Computed values

| formula | system | functional | remark | result |
|---|---|---|---|---|
| Ga2O3 (amorphous) | O atom (bonded to 4 Ga; to 3 Ga without the defect; 3.13 Å from the defect) at an O vacancy holding two H (charge 0; as two H on metals; the missing O was bonded to 3 Ga; nearest metals Ga at 1.8 Å, Ga at 1.8 Å, Ga at 2.5 Å, Ga at 3.1 Å and Ga at 3.5 Å) | r2SCAN | not checked against measurements; a learned potential made the glass; with the core hole its sign may differ | ΔE_B(O 1s, initial state) with respect to the pristine-film O average 0.60 eV; initial-state O 1s core-level binding energy shift relative to the same atom in the defect-free structure 0.51 eV |
| gaseous SiCl(NH3) | name: amminechlorosilicon | ωB97M-V//ωB97X-D3(BJ) | - | Si 3p character of the orbital vacated on vertical ionization 87 %; Cl 3p character of the orbital vacated on vertical ionization 9 %; RMS radius of the orbital vacated by vertical ionization 1.8 angstrom |
| InGaZnO4 quenched into the amorphous state at 270 K ps⁻¹ | random atom, defect-free | r2SCAN ΔSCF | not checked against measurements; a learned potential made the glass | avg. ΔBE(Ga 2p) (16 sites, vs. mean Ga BE of the defect-free film) 0.07 eV; E_b(Ga 2p, lowest of 16 sites) − E_b(Ga 2p, defect-free film mean) -0.35 eV; Ga 2p core-level binding energy shift relative to the Ga average in the defect-free film (maximum over 16 sites) 0.59 eV; Ga 2p binding energy shift scatter (1σ, 16 sites) 0.24 eV; avg. ΔBE(Ga 2p) (10 sites bonded to 4 O, vs. mean Ga BE of the defect-free film) 0.13 eV; avg. ΔBE(Ga 2p) (6 sites bonded to 5 O, vs. mean Ga BE of the defect-free film) -0.02 eV |
| a free-standing (10-10) film of 12 cation layers cut from α (corundum, R-3c) Al2O3 | indexed on a 4.8 × 4.8 × 13.0 Å cell, with 6 H2O taken up on each face per 62 Å² cell | r2SCAN+rVV10 | this method missed its lab check | surface energy σ (mean of both faces, relative to the crystal and free H2O at 0 K) -0.3 J m⁻²; total-energy change on adsorption per H2O added to the pristine slab (negative if stabilizing) -1.911 eV |
| wurtzite-type GaN with zinc substituted on 16.7% and silicon on 16.7% of the cation sites | (0001) film, biaxial strain ε = 0%, one quasi-random cation arrangement in a Ga32Zn8Si8N48 cell | r2SCAN | not checked against measurements | k_t^2 1.2 % |
| reaction Mo(N(CH3)2)4* → Mo(CH3NCH2)(N(CH3)2)3* + H* on Mo(321) | - | optB88-vdW//rev-vdW-DF2 | the same calculation in rev-vdW-DF2 missed its lab check; the barrier may be far too high, as the path may not begin at the reactant's lowest pose | E_a from the adsorbed reactant 0.52 eV; apparent activation barrier, referenced to the gas-phase reactant -3.74 eV |
| bare β-Si3N4 (0001) surface | Si atom (in SiH3; bonded to 3 H, and to N of the surface) of reacted SiH4 (split into SiH3 (on N and Si) and H (on Si)), adsorbed at an areal density of 0.67/nm² | r2SCAN on r2SCAN+rVV10 geometries | the surface is metastable, as it has a lower form; other products may be lower | Bader effective charge of silicon in the ground state 2.72 e; final-state Bader charge of Si, including the core-hole charge 1.98 e; Bader electrons gained by the adsorbate upon core-hole creation (overestimates the charge transfer) 0.55 |
| hydroxylated α-cristobalite SiO2(101) (single silanols, 4.9 OH/nm²) | band of the antisymmetric deformation of SiH3 bonded to O (2 modes per cell) at the reacting site after the step O-H* + SiH3(NiPr2) → O-SiH3* + HNiPr2, cell area 1.6 nm² | rev-vdW-DF2 | not checked against measurements; the product may have lower forms | infrared band strength per cell for out-of-plane polarisation 0.3 km/mol |
| gaseous SnH2Cl | name: chlorodihydridotin | ωB97M-V without VV10//ωB97X-D3(BJ) | not checked against measurements | mean electronic polarisability at zero frequency 8.64 Å3 |
| CH3NCH2/C49-TiSi2(021) (Si-terminated, a < c < b) | - | optB88-vdW//rev-vdW-DF2 | the same calculation in rev-vdW-DF2 missed its lab check on binding energies | adsorption Gibbs free energy ΔG_ads(T, p) at T = 200 °C and p = 10 Pa, harmonic approximation -0.28 eV; adsorption Gibbs free energy ΔG_ads(T, p) at T = 300 °C and p = 10 Pa, harmonic approximation 0.00 eV; adsorption Gibbs free energy ΔG_ads(T, p) at T = 400 °C and p = 10 Pa, harmonic approximation 0.28 eV |
| free pair of neutral hydrogen and iodine atoms | lowest electronic state found, relative to the separated-atom limit | scalar-relativistic ωB97M-V | not checked against measurements | interatomic potential energy U(r) at r = 0.05 Å 9857.6 eV; interatomic potential energy U(r) at r = 0.07 Å 6150.1 eV; interatomic potential energy U(r) at r = 0.1 Å 3567.4 eV; interatomic potential energy U(r) at r = 0.125 Å 2468.5 eV; interatomic potential energy U(r) at r = 0.15 Å 1804.7 eV; interatomic potential energy U(r) at r = 0.2 Å 1079.5 eV |
| H-covered GaN(0001)-2×2 with N adatoms | reaction Mg(C5H5)2(g) + H* → MgC5H5* + C5H6(g) (exchange with a surface group; the molecule's C atom bonds to the surface group's H atom, and the rest of the molecule stays on the surface) at a surface N adatom, 1.05 nm² cell | r2SCAN+rVV10 | not checked against measurements | adsorption energy prior to reaction, negative for binding -1.02 eV; net reaction energy including product desorption, from separated reactants to separated products 0.72 eV; energy of reaction from isolated reactants to adsorbed products, before any product desorbs 0.12 eV; energy of desorption of the gaseous product 0.60 eV |
| methylated silica glass (SiCOH) with three Si atoms for every two methyl groups (simulation cell Si27C18O45H54) | reaction Si-O + HCl → Si-Cl + H-O of one molecule with one Si-O bond, at one 1.64 Å bond in a bridge with Si–O–Si angle 140°, chosen for an energetically low product, nearest neighbours 3 O and 1 C for the attacked Si and 2 Si for the leaving O | r2SCAN+rVV10 | not checked against measurements; the glass is a bond-switching model | reactant complex energy with respect to the isolated molecule and the empty glass -0.23 eV |
| CH(O)CHCHCHCH ring adsorbed on Ru(10-11) | - | RPBE//rev-vdW-DF2 | the same calculation in rev-vdW-DF2 missed its lab check | ΔE_form with H2O, CH4 and H2 gases as the energy reference 6.23 eV |
| V_O in a-In-Ga-Zn-O (In:Ga:Zn = 1:3:2) | - | HSE06 | a learned potential made the glass; probably too shallow; leaves out levels buried in the valence band | site-to-site standard deviation of the filled Kohn-Sham defect level, q = 0 0.27 eV |
| Si(100)-(2×1) with one Cl on each dimer atom and adsorbed H2 | intact molecule, surface coverage 0.85 nm^-2 | r2SCAN+rVV10 | - | surface deformation energy 0.00 eV; adsorbate deformation energy 0.00 eV; adsorbate-slab interaction energy, excluding deformation energies -0.04 eV; nonlocal vdW term of the adsorption energy -0.03 eV; change in vibrational zero-point energy (ZPE) due to adsorption 0.03 eV; highest adsorbate harmonic frequency 4411 cm^-1 |